Relaxed structures from a DFT study of these cases:
- an O vacancy with added 2 F near the interface of monoclinic HfO2(001) on amorphous SiO2
- an O vacancy near the interface of monoclinic HfO2(001) on amorphous SiO2

They can include metastable forms and reference structures, such as a clean host or a free molecule. Learned potentials proposed many of the starting structures, and made any amorphous part.

A periodic cell (F2Hf50O177Si39), relaxed in r2SCAN:
268
Lattice="11.4649 0 0 0.1224 11.5557 0 0 0 26.6217" pbc="T T T"
O 10.489 1.813 0.097
O 0.514 4.063 0.054
O 2.887 8.625 0.086
O 7.94 8.838 0.118
O 3.45 11.306 0.089
O 1.173 6.714 0.207
O 6.148 4.15 0.293
O 2.779 2.283 0.505
O 9.644 5.292 0.535
O 0.596 9.293 0.504
O 7.461 0.246 0.614
Hf 5.684 11.403 0.682
O 5.468 7.006 0.755
Hf 3.558 6.772 0.956
Hf 10.001 9.01 0.974
Hf 0.778 2.224 1.216
Hf 7.754 4.49 1.235
Hf 9.125 0.783 1.399
Hf 4.725 3.183 1.372
Hf 2.41 10.086 1.545
Hf 0.135 5.574 1.584
Hf 6.83 7.987 1.681
O 1.193 0.304 1.769
O 8.312 2.687 1.803
O 3.616 4.89 1.752
O 5.859 9.728 1.888
O 10.639 7.351 2.005
O 5.478 1.443 2.352
O 10.134 10.687 2.394
O 0.92 3.766 2.54
O 7.753 6.163 2.462
O 3.296 8.351 2.567
O 10.818 1.744 2.736
O 8.622 8.666 2.732
O 6.299 4.021 2.817
O 1.683 6.268 2.824
O 3.859 10.963 2.779
O 3.553 2.85 3.228
O 10.335 5.115 3.236
O 8.145 0.557 3.282
O 1.25 9.73 3.269
O 5.893 7.581 3.496
Hf 0.221 0 3.65
Hf 7.152 2.299 3.682
Hf 2.632 4.617 3.696
Hf 9.507 6.97 3.716
Hf 4.845 9.352 3.748
Hf 3.982 1.052 4.025
Hf 1.781 7.93 4.13
Hf 8.677 10.304 4.099
Hf 10.871 3.352 4.152
Hf 6.328 5.689 4.17
O 1.944 0.788 4.403
O 8.864 3.038 4.503
O 4.33 5.397 4.473
O 6.665 10.027 4.461
O 11.238 7.551 4.576
O 5.875 1.318 5.029
O 10.559 10.552 5.046
O 1.32 3.638 5.096
O 8.231 5.931 5.113
O 3.659 8.251 5.161
O 11.157 1.47 5.333
O 6.61 3.785 5.379
O 2.075 6.084 5.419
O 8.967 8.391 5.392
O 4.385 10.726 5.352
O 3.605 2.044 5.904
O 1.376 8.977 5.922
O 8.291 11.309 5.927
O 10.511 4.39 5.96
O 5.971 6.601 6.054
Hf 1.601 1.74 6.279
Hf 8.491 4.062 6.342
Hf 6.293 10.966 6.298
Hf 3.94 6.367 6.38
Hf 10.868 8.624 6.355
Hf 9.918 0.418 6.711
Hf 5.329 2.752 6.71
Hf 3.122 9.653 6.747
Hf 0.785 5.074 6.784
Hf 7.713 7.352 6.794
O 2.151 11.446 7.035
O 8.99 2.241 7.135
O 4.374 4.536 7.127
O 6.745 9.142 7.119
O 11.346 6.875 7.262
O 10.895 10.281 7.648
O 6.227 1.053 7.655
O 1.663 3.362 7.7
O 8.588 5.663 7.758
O 4.022 7.963 7.773
O 0.114 1.295 7.935
O 4.795 10.524 7.941
O 7.03 3.633 7.979
O 2.457 5.928 8.048
O 9.37 8.194 8.078
O 8.836 0.077 8.533
O 4.301 2.441 8.543
O 2.014 9.3 8.517
O 11.169 4.728 8.62
O 6.678 7.049 8.68
Hf 7.919 1.878 8.899
Hf 1.105 11.119 8.87
Hf 3.346 4.222 8.971
Hf 5.687 8.823 8.954
Hf 10.265 6.531 9.101
Hf 4.714 0.604 9.292
Hf 0.185 2.908 9.35
Hf 7.125 5.219 9.412
Hf 9.393 9.839 9.385
Hf 2.506 7.562 9.47
O 2.718 0.26 9.663
O 5.117 4.918 9.84
O 7.413 9.52 9.773
O 9.658 2.402 9.882
O 0.543 7.117 9.995
O 11.27 10.167 10.223
O 6.61 0.847 10.255
O 2.043 3.193 10.284
O 8.986 5.385 10.362
O 4.445 7.756 10.4
O 0.489 1.041 10.507
O 7.35 3.309 10.511
O 5.159 10.239 10.534
O 2.858 5.62 10.635
O 9.739 7.936 10.83
O 4.328 1.615 11.074
O 2.13 8.83 11.132
O 11.266 3.873 11.232
O 8.987 10.937 11.181
Hf 2.324 1.199 11.549
O 6.75 6.148 11.508
Hf 9.221 3.641 11.562
Hf 4.745 5.931 11.623
Hf 7.069 10.467 11.644
Hf 10.633 0.115 11.761
Hf 6.139 2.212 11.786
Hf 0.163 8.274 11.803
Hf 3.887 9.444 11.92
Hf 1.57 4.592 11.996
O 3.021 11.105 12.317
O 5.04 3.909 12.444
Hf 8.42 7.042 12.425
O 7.529 8.779 12.449
O 1.496 6.863 12.599
O 9.649 1.712 12.794
O 2.564 2.906 12.821
O 11.172 10.007 12.763
O 7.228 0.694 12.881
O 7.623 3.11 13.029
O 9.39 4.989 13.018
O 4.031 7.678 13.026
O 0.725 0.618 13.082
O 5.441 10.557 13.12
O 3.314 5.347 13.271
O 10.521 7.107 13.305
Si 4.007 3.206 13.524
O 4.847 1.708 13.564
Si 8.252 1.745 13.649
O 0.508 4.771 13.627
Si 2.747 6.838 13.628
Si 10.615 5.547 13.943
Si 4.993 0.157 14.218
O 1.503 9.529 14.22
Si 0.62 10.98 14.209
O 7.997 6.824 14.37
F 10.578 11.09 14.796
O 3.75 11.36 14.938
O 3.881 3.534 15.061
O 2.36 7.278 15.139
O 8.163 1.717 15.267
O 6.057 0.299 15.415
O 10.382 5.126 15.494
O 1.192 0.07 15.599
Si 1.714 8.702 15.611
Si 8.17 7.317 15.879
O 9.159 8.63 15.908
Si 6.85 1.439 16.234
Si 2.745 11.174 16.173
O 0.285 8.583 16.326
O 5.988 2.813 16.443
Si 4.588 3.651 16.497
O 6.742 7.716 16.488
O 2.694 9.582 16.549
O 4.72 5.238 16.768
O 8.763 6.245 16.973
Si 10.325 8.979 16.951
Si 10.176 5.457 17.069
O 3.16 0.436 17.445
O 0.067 6.262 17.46
O 3.529 3.057 17.551
O 10.345 10.463 17.57
O 7.169 0.83 17.695
O 4.545 7.779 17.7
Si 6.082 8.32 17.815
O 6.43 9.892 17.812
Si 4.147 6.219 17.934
O 2.561 6.1 18.117
O 10.083 4.35 18.289
F 9.985 8.122 18.253
Si 3.011 1.763 18.351
Si 1.089 6.375 18.705
Si 7.048 11.108 18.688
O 1.468 1.915 18.775
Si 10.091 10.792 19.146
O 6.613 7.737 19.247
O 4.912 5.706 19.265
O 10.686 0.639 19.434
O 1.066 7.817 19.426
O 8.484 10.808 19.385
O 3.954 1.65 19.64
Si 10.746 4.359 19.808
O 0.629 5.257 19.774
O 5.929 11.335 19.829
Si 0.425 1.562 19.965
Si 6.088 6.454 20.077
O 10.803 9.723 20.136
O 7.318 5.456 20.332
O 11.156 2.921 20.385
Si 0.727 8.969 20.488
O 1.962 10.037 20.46
Si 4.833 0.763 20.649
O 9.751 4.947 20.936
O 1.241 0.909 21.215
O 5.859 1.73 21.427
O 5.426 6.828 21.518
Si 8.283 5.039 21.558
Si 2.277 11.167 21.595
O 3.868 11.531 21.587
O 5.193 4.186 21.982
O 0.605 8.422 22.018
O 7.731 3.606 22.146
Si 6.233 2.993 22.34
Si 5.005 5.684 22.582
O 8.249 6.203 22.709
O 1.772 10.537 23.026
O 3.512 5.81 23.12
Si 0.778 9.272 23.389
O 6.033 2.432 23.858
O 5.97 5.796 23.88
O 10.806 9.771 23.925
Si 7.354 6.585 24.019
O 10.14 0.659 24.313
O 7.067 8.145 24.286
O 11.216 2.959 24.414
O 1.692 4.647 24.374
O 8.3 10.361 24.481
O 3.52 1.401 24.579
Si 3.201 5.146 24.572
O 1.343 8.343 24.587
O 10.689 5.479 24.755
Si 9.83 10.717 24.781
Si 4.8 2.401 24.88
O 4.132 3.86 24.928
Si 0.309 4.333 25.065
Si 11.086 1.579 25.197
O 8.124 6.007 25.333
Si 7.272 9.402 25.3
O 1.123 1.046 25.665
O 3.447 6.188 25.724
O 5.949 10.207 25.713
Si 9.674 6.201 25.78
Si 2.755 1.072 25.973
O 10.131 7.711 26.001
Si 1.388 8.192 26.189
O 5.219 1.813 26.354
O 9.988 10.735 26.402

A periodic cell (F2Hf50O177Si39), relaxed in r2SCAN:
268
Lattice="11.4649 0 0 0.1224 11.5557 0 0 0 26.6217" pbc="T T T"
O 10.489 1.802 0.097
O 0.506 4.057 0.054
O 2.879 8.622 0.078
O 7.932 8.825 0.109
O 3.446 11.302 0.085
O 1.169 6.709 0.205
O 6.148 4.149 0.296
O 2.773 2.278 0.504
O 9.634 5.29 0.524
O 0.589 9.287 0.5
O 7.455 0.234 0.619
O 5.458 7.001 0.748
Hf 5.678 11.394 0.687
Hf 3.549 6.767 0.949
Hf 9.993 9.003 0.969
Hf 0.775 2.219 1.216
Hf 7.755 4.481 1.237
Hf 9.121 0.774 1.399
Hf 4.723 3.18 1.38
Hf 2.404 10.08 1.54
Hf 0.128 5.568 1.581
O 3.61 4.886 1.749
Hf 6.822 7.976 1.677
O 1.187 0.297 1.767
O 8.307 2.676 1.802
O 5.853 9.717 1.885
O 10.631 7.342 1.999
O 5.473 1.436 2.359
O 10.129 10.678 2.39
O 0.914 3.759 2.54
O 7.746 6.155 2.46
O 3.288 8.343 2.56
O 10.814 1.736 2.737
O 8.613 8.658 2.724
O 6.293 4.012 2.818
O 1.674 6.261 2.822
O 3.855 10.957 2.772
O 3.545 2.844 3.227
O 10.326 5.106 3.23
O 8.142 0.55 3.283
O 1.245 9.724 3.266
O 5.884 7.572 3.492
Hf 0.338 11.548 3.65
Hf 7.146 2.288 3.683
Hf 2.622 4.61 3.697
Hf 9.497 6.963 3.711
Hf 4.836 9.344 3.744
Hf 3.975 1.045 4.024
Hf 1.773 7.923 4.127
Hf 8.669 10.294 4.095
Hf 10.863 3.345 4.152
Hf 6.319 5.681 4.17
O 1.938 0.779 4.404
O 8.857 3.034 4.499
O 4.322 5.386 4.474
O 6.656 10.021 4.456
O 11.229 7.548 4.568
O 5.868 1.31 5.03
O 10.551 10.545 5.043
O 1.313 3.631 5.097
O 8.223 5.924 5.11
O 3.648 8.244 5.155
O 11.152 1.463 5.336
O 4.375 10.72 5.346
O 6.602 3.778 5.38
O 2.067 6.075 5.419
O 8.955 8.383 5.38
O 3.597 2.039 5.903
O 1.365 8.969 5.919
O 8.282 11.297 5.922
O 10.502 4.379 5.958
O 5.96 6.593 6.05
Hf 1.594 1.731 6.284
Hf 8.482 4.053 6.342
Hf 10.856 8.614 6.349
Hf 6.283 10.959 6.294
Hf 3.93 6.358 6.379
Hf 9.908 0.41 6.707
Hf 5.32 2.747 6.71
Hf 3.109 9.649 6.744
Hf 0.777 5.06 6.787
Hf 7.704 7.344 6.788
O 2.142 11.441 7.041
O 8.971 2.23 7.123
O 4.37 4.532 7.136
O 6.73 9.13 7.11
O 11.328 6.857 7.246
O 10.885 10.274 7.647
O 6.214 1.047 7.653
O 1.658 3.348 7.707
O 8.578 5.654 7.757
O 4.009 7.957 7.765
O 0.104 1.285 7.948
O 4.785 10.519 7.934
O 7.02 3.626 7.983
O 2.45 5.917 8.05
O 9.358 8.19 8.054
O 8.82 0.071 8.518
O 4.289 2.435 8.541
O 2.005 9.296 8.511
O 11.161 4.706 8.62
O 6.666 7.037 8.677
Hf 7.912 1.871 8.896
Hf 5.676 8.813 8.945
Hf 1.091 11.112 8.883
Hf 3.336 4.214 8.978
Hf 10.241 6.512 9.084
Hf 4.708 0.599 9.285
Hf 0.174 2.892 9.365
Hf 7.106 5.208 9.421
Hf 9.383 9.835 9.368
Hf 2.49 7.558 9.464
O 2.712 0.252 9.668
O 7.402 9.515 9.76
O 9.646 2.425 9.852
O 5.099 4.904 9.863
O 0.531 7.092 9.955
O 11.26 10.129 10.215
O 6.596 0.844 10.254
O 2.037 3.181 10.297
O 8.969 5.362 10.366
O 4.432 7.75 10.39
O 0.469 0.994 10.548
O 7.333 3.296 10.515
O 5.152 10.242 10.518
O 2.842 5.618 10.653
O 9.698 7.899 10.775
O 4.319 1.621 11.071
O 2.109 8.836 11.12
O 8.974 10.967 11.147
O 11.265 3.865 11.246
Hf 2.32 1.211 11.537
O 6.727 6.141 11.512
Hf 9.218 3.617 11.559
Hf 4.721 5.938 11.641
Hf 7.069 10.464 11.627
Hf 6.128 2.21 11.786
Hf 0.108 8.251 11.755
Hf 10.76 11.546 11.842
Hf 3.864 9.466 11.888
Hf 1.566 4.598 12.018
O 3.005 11.123 12.343
Hf 8.404 7.03 12.418
O 7.548 8.782 12.436
O 5.017 3.9 12.485
O 1.464 6.907 12.621
O 11.006 9.855 12.733
O 9.643 1.667 12.797
O 2.555 2.913 12.837
O 7.208 0.682 12.885
O 7.613 3.09 13.025
O 9.364 4.942 13.032
O 4.024 7.726 13.007
O 0.744 0.697 13.142
O 5.441 10.54 13.106
O 3.293 5.414 13.306
O 10.473 7.066 13.269
Si 4 3.161 13.548
O 4.813 1.666 13.581
Si 8.248 1.728 13.643
O 0.499 4.777 13.639
Si 2.729 6.915 13.625
Si 10.587 5.527 13.935
Si 5.015 0.119 14.226
O 7.971 6.82 14.367
O 1.436 9.871 14.398
Si 0.801 11.388 14.5
F 10.727 11.345 14.911
O 3.824 11.244 15.017
O 3.854 3.511 15.08
O 2.345 7.499 15.093
O 8.175 1.723 15.264
O 6.088 0.304 15.41
O 10.363 5.117 15.492
Si 1.659 8.868 15.658
O 1.422 0.469 15.805
Si 8.148 7.319 15.871
O 9.126 8.644 15.906
Si 6.86 1.457 16.228
O 0.24 8.606 16.343
Si 2.892 11.261 16.321
O 5.996 2.836 16.424
Si 4.598 3.68 16.494
O 6.726 7.721 16.491
O 4.71 5.277 16.722
O 2.58 9.708 16.703
O 8.753 6.255 16.967
Si 10.277 8.99 16.963
Si 10.166 5.467 17.06
O 11.516 6.285 17.446
O 3.435 0.478 17.557
O 3.577 3.112 17.603
O 10.302 10.48 17.569
O 7.169 0.855 17.694
O 4.54 7.813 17.705
Si 6.087 8.332 17.825
O 6.456 9.9 17.829
Si 4.143 6.245 17.909
O 2.555 6.132 18.088
O 10.087 4.359 18.28
F 9.938 8.138 18.267
Si 3.117 1.814 18.428
Si 1.084 6.404 18.681
Si 7.048 11.139 18.693
O 1.546 1.851 18.771
O 4.917 5.702 19.224
O 6.615 7.729 19.248
Si 10.087 10.822 19.15
O 10.717 0.656 19.412
O 1.056 7.847 19.402
O 8.482 10.862 19.41
O 4.004 1.778 19.759
Si 10.763 4.37 19.791
O 0.631 5.29 19.756
O 5.908 11.372 19.81
Si 0.469 1.56 19.951
Si 6.089 6.433 20.06
O 10.801 9.747 20.131
O 11.221 2.937 20.343
O 7.319 5.434 20.318
Si 0.724 8.988 20.479
O 1.965 10.05 20.458
Si 4.859 0.787 20.697
O 9.76 4.929 20.927
O 1.251 0.915 21.226
O 5.925 1.679 21.508
Si 8.292 5.038 21.549
O 5.413 6.792 21.497
Si 2.285 11.169 21.602
O 3.876 11.531 21.592
O 5.209 4.149 21.984
O 0.602 8.43 22.006
O 7.755 3.611 22.164
Si 6.267 2.982 22.378
Si 5.007 5.653 22.571
O 8.25 6.219 22.683
O 1.776 10.533 23.028
O 3.515 5.777 23.109
Si 0.775 9.27 23.384
O 6.064 2.454 23.905
O 5.978 5.785 23.861
O 10.803 9.771 23.917
Si 7.355 6.588 23.999
O 10.134 0.654 24.311
O 7.053 8.144 24.274
O 11.206 2.955 24.414
O 1.694 4.629 24.377
O 8.295 10.354 24.476
O 3.535 1.403 24.583
Si 3.201 5.137 24.572
O 1.334 8.336 24.58
O 10.695 5.479 24.75
Si 9.825 10.712 24.777
Si 4.81 2.405 24.902
O 4.135 3.861 24.947
Si 0.306 4.326 25.064
Si 11.083 1.574 25.195
O 8.129 6.008 25.307
Si 7.265 9.397 25.295
O 1.124 1.043 25.653
O 3.439 6.195 25.711
O 5.944 10.204 25.712
Si 9.674 6.199 25.77
Si 2.754 1.07 25.969
O 10.131 7.709 25.994
Si 1.38 8.187 26.183
O 5.219 1.809 26.373
O 9.982 10.727 26.398

A periodic cell (F2Hf50O177Si39, charge +1, net moment 1 μB), relaxed in r2SCAN:
268
Lattice="11.4649 0 0 0.1224 11.5557 0 0 0 26.6217" pbc="T T T"
O 10.491 1.789 0.094
O 0.515 4.041 0.051
O 2.886 8.606 0.081
O 7.936 8.804 0.102
O 3.446 11.284 0.088
O 1.18 6.694 0.209
O 6.144 4.129 0.293
O 2.781 2.259 0.506
O 9.639 5.273 0.523
O 0.595 9.27 0.502
O 7.46 0.213 0.619
O 5.466 6.973 0.75
Hf 5.684 11.372 0.661
Hf 3.554 6.747 0.936
Hf 9.997 8.986 0.959
Hf 0.779 2.202 1.208
Hf 7.753 4.466 1.226
Hf 9.127 0.758 1.39
Hf 4.718 3.16 1.369
Hf 2.404 10.062 1.539
Hf 0.129 5.553 1.573
O 3.602 4.869 1.75
Hf 6.823 7.966 1.666
O 1.186 0.278 1.772
O 8.303 2.66 1.799
O 5.841 9.699 1.879
O 10.634 7.328 2.002
O 5.471 1.422 2.359
O 10.132 10.663 2.395
O 0.912 3.743 2.537
O 7.747 6.14 2.456
O 3.284 8.323 2.566
O 10.814 1.722 2.734
O 8.612 8.646 2.719
O 6.292 4 2.813
O 1.663 6.245 2.835
O 3.846 10.937 2.785
O 3.54 2.825 3.228
O 10.325 5.091 3.231
O 8.145 0.534 3.282
O 1.246 9.706 3.28
O 5.888 7.557 3.492
Hf 0.334 11.529 3.643
Hf 7.141 2.269 3.667
Hf 2.618 4.591 3.687
Hf 9.495 6.946 3.698
Hf 4.831 9.323 3.738
Hf 3.972 1.027 4.016
Hf 10.858 3.328 4.14
Hf 1.769 7.904 4.128
Hf 8.668 10.277 4.085
Hf 6.317 5.665 4.154
O 1.934 0.761 4.409
O 8.851 3.021 4.497
O 4.318 5.374 4.47
O 6.651 10.012 4.451
O 11.224 7.535 4.576
O 5.864 1.289 5.031
O 1.305 3.608 5.098
O 8.217 5.906 5.108
O 10.549 10.521 5.052
O 3.645 8.223 5.162
O 11.144 1.444 5.332
O 6.593 3.758 5.375
O 2.06 6.051 5.426
O 8.943 8.365 5.373
O 4.367 10.692 5.359
O 3.594 2.016 5.909
O 8.28 11.276 5.924
O 10.496 4.364 5.962
O 1.368 8.936 5.958
O 5.957 6.57 6.051
Hf 1.59 1.713 6.27
Hf 8.475 4.042 6.327
Hf 10.846 8.601 6.341
Hf 6.281 10.943 6.283
Hf 3.932 6.34 6.361
Hf 9.901 0.398 6.696
Hf 5.323 2.724 6.694
Hf 3.114 9.632 6.747
Hf 0.765 5.04 6.775
Hf 7.699 7.328 6.772
O 8.967 2.221 7.121
O 4.359 4.508 7.13
O 6.707 9.106 7.103
O 2.128 11.414 7.051
O 11.324 6.841 7.254
O 6.213 1.03 7.655
O 1.653 3.336 7.706
O 10.887 10.262 7.663
O 8.567 5.644 7.758
O 3.998 7.933 7.772
O 0.097 1.277 7.943
O 4.78 10.504 7.944
O 7.009 3.616 7.98
O 9.351 8.184 8.034
O 2.442 5.897 8.052
O 8.823 0.071 8.512
O 4.292 2.415 8.544
O 11.164 4.696 8.644
O 2.028 9.285 8.593
O 6.655 7.027 8.687
Hf 7.91 1.863 8.885
Hf 3.334 4.178 8.95
Hf 5.671 8.796 8.934
Hf 1.079 11.104 8.875
Hf 10.236 6.508 9.074
Hf 4.709 0.584 9.279
Hf 9.379 9.827 9.347
Hf 0.165 2.868 9.352
Hf 7.098 5.194 9.408
Hf 2.468 7.492 9.433
O 2.713 0.232 9.665
O 7.396 9.541 9.727
O 9.64 2.42 9.863
O 5.071 4.901 9.867
O 0.505 7.107 9.98
O 11.264 10.097 10.244
O 6.589 0.846 10.256
O 2.054 3.116 10.284
O 8.96 5.364 10.365
O 4.384 7.738 10.416
O 0.467 0.968 10.527
O 7.325 3.296 10.512
O 5.163 10.227 10.521
O 2.784 5.59 10.657
O 9.633 7.935 10.738
O 4.319 1.586 11.094
O 8.975 10.996 11.117
O 2.087 8.8 11.175
O 11.288 3.782 11.285
Hf 2.322 1.16 11.525
O 6.702 6.123 11.515
Hf 9.219 3.632 11.558
Hf 4.706 5.935 11.64
Hf 7.085 10.496 11.593
Hf 11.454 8.38 11.732
Hf 10.609 0.062 11.848
Hf 6.126 2.224 11.781
Hf 3.962 9.458 11.935
Hf 1.623 4.478 11.966
O 2.983 11.05 12.323
Hf 8.358 7.048 12.397
O 7.502 8.793 12.398
O 4.966 3.888 12.507
O 1.547 7.395 12.687
O 9.637 1.7 12.817
O 10.927 9.946 12.774
O 7.21 0.714 12.879
O 2.549 2.859 12.869
O 7.611 3.127 13.019
O 9.425 4.975 13.006
O 0.762 0.718 13.118
O 4.15 7.749 13.079
O 5.462 10.544 13.094
O 3.207 5.513 13.238
O 10.43 7.174 13.223
O 0.608 5.142 13.486
O 4.812 1.63 13.614
Si 4.002 3.093 13.577
Si 8.236 1.766 13.656
Si 2.799 7.028 13.68
Si 10.611 5.648 13.885
Si 5.047 0.087 14.255
O 7.96 6.819 14.338
O 1.404 9.919 14.436
Si 0.823 11.452 14.51
O 3.873 11.142 15.027
F 10.764 11.476 14.957
O 3.832 3.546 15.073
O 2.401 7.561 15.156
O 8.165 1.764 15.272
O 6.13 0.288 15.415
O 10.479 5.152 15.424
Si 1.642 8.914 15.693
O 1.516 0.564 15.752
Si 8.154 7.302 15.852
O 9.124 8.629 15.883
Si 6.859 1.469 16.245
O 0.222 8.597 16.341
Si 2.925 11.288 16.322
O 5.965 2.831 16.406
Si 4.584 3.703 16.496
O 6.744 7.689 16.502
O 4.712 5.3 16.702
O 2.523 9.773 16.755
O 8.79 6.205 16.89
Si 10.222 5.457 17.009
Si 10.257 8.975 16.964
O 0.077 6.296 17.427
O 3.51 0.524 17.519
O 3.567 3.147 17.611
O 10.276 10.463 17.568
O 7.167 0.872 17.707
O 4.556 7.835 17.695
Si 6.109 8.334 17.826
O 6.495 9.898 17.809
Si 4.155 6.267 17.899
O 2.57 6.15 18.08
O 10.136 4.339 18.216
F 9.905 8.109 18.253
Si 3.142 1.827 18.426
Si 1.098 6.41 18.675
Si 7.053 11.139 18.695
O 1.57 1.804 18.755
O 4.932 5.71 19.204
Si 10.084 10.813 19.153
O 6.626 7.735 19.253
O 10.734 0.637 19.398
O 1.056 7.85 19.396
O 8.482 10.875 19.421
Si 10.78 4.356 19.748
O 0.642 5.286 19.734
O 4.027 1.788 19.756
O 5.894 11.352 19.794
Si 0.485 1.542 19.937
Si 6.099 6.432 20.055
O 10.791 9.728 20.126
O 11.243 2.928 20.301
O 7.323 5.425 20.304
Si 0.721 8.983 20.478
O 1.957 10.051 20.456
Si 4.864 0.777 20.692
O 9.759 4.906 20.872
O 1.253 0.913 21.227
O 5.943 1.652 21.503
Si 8.303 5.017 21.524
O 5.419 6.777 21.492
Si 2.285 11.165 21.601
O 3.875 11.529 21.584
O 5.22 4.127 21.969
O 0.605 8.423 22.004
O 7.767 3.591 22.144
Si 6.281 2.963 22.365
Si 5.019 5.63 22.559
O 8.271 6.189 22.669
O 1.78 10.526 23.028
O 3.528 5.752 23.103
Si 0.783 9.26 23.383
O 5.994 5.759 23.847
O 6.072 2.441 23.897
O 10.813 9.754 23.926
Si 7.372 6.561 23.981
O 10.138 0.64 24.31
O 7.072 8.117 24.26
O 11.213 2.941 24.41
O 1.704 4.613 24.373
O 8.302 10.337 24.474
O 3.541 1.382 24.581
Si 3.212 5.116 24.564
O 1.344 8.323 24.579
O 10.707 5.465 24.749
Si 9.83 10.698 24.776
Si 4.818 2.385 24.892
O 4.14 3.839 24.954
Si 0.316 4.31 25.058
Si 11.087 1.561 25.191
O 8.138 5.985 25.298
Si 7.274 9.37 25.279
O 1.127 1.033 25.661
O 3.449 6.177 25.703
O 5.951 10.175 25.701
Si 9.679 6.179 25.764
Si 2.76 1.053 25.966
O 10.138 7.689 25.997
Si 1.387 8.172 26.18
O 5.225 1.786 26.366
O 9.984 10.715 26.4
